First-principles data

unimolecular gas-phase decomposition of Co(CO)(NO)(PF₃) to Co(CO)(PF₃) + NO | r²SCAN-D4//ωB97X-D3(BJ) (remark: not checked against measurements; the double hybrid and the other functionals disagree) | bond dissociation energy at 0 K: 2.67 eV
α-cristobalite SiO₂(101) at a single-silanol coverage of 4.9 groups/nm², etch step (*O)3HfF + H2O(g) → (*O)2HfF(OH)···*OH (H2O adding across the Hf-O back bond; Hf in place of the reacting Si atom), periodic slab with a lateral area of 1.63 nm² | transition-state theory on rev-vdW-DF2//r²SCAN+rVV10 (remark: r2SCAN+rVV10 missed its lab check on barriers) | log10 of the rate of crossing the barrier in s⁻¹ (from the gas at 1 Torr, per free site, 250 °C): 4.5 | log10 of the rate of crossing the barrier in s⁻¹ (from the gas at 1 Torr, per free site, 600 °C): 3.7 | log10 of the rate constant of crossing the barrier in s⁻¹ (from the adsorbed state, 25 °C): 1.3 | log10 of the rate constant of crossing the barrier in s⁻¹ (from the adsorbed state, 250 °C): 6.3 | log10 of the rate constant of crossing the barrier in s⁻¹ (from the adsorbed state, 600 °C): 9.1
S–Ru pair (neutral atoms, isolated), lowest electronic state found, head-on collision, vs. center-of-mass energy | scalar-relativistic MP2 (remark: not checked against measurements) | distance of closest approach (at 3000 eV): 0.3723 Å
the aqueous cleavage of the Si-O bond of Si(OH)3-OSi(OH)3 (a cluster model of SiO2) by F⁻, 3 further explicit waters, etchant at 1 mol/L, associative path | LC-ωPBE-D3(BJ)/SMD//B3LYP-D4 (remark: this method missed its lab check; the change with temperature is unreliable) | log10 of the Eyring rate per bond in s⁻¹ (80 °C, 1 mol/L of etchant): 1.7